According to DFT-HSE06, V6Mo3Al2Zn (Immm) has a V/N of 14 Å^3/atom.

According to DFT-r2SCAN, ordered In0.2Ga0.8As0.4Sb0.6 (#44) (-1% isotropic strain within the (001) plane) has a V/N of 27 Å^3/atom.

According to OFR2, InKS (#11) has a theoretical E_g^dir of 1.249 eV.

According to r2SCAN+SOC, Ta4Ti (#166) (-1.2% isotropic strain within the (0001) plane) has a V/N of 18 Å^3/atom.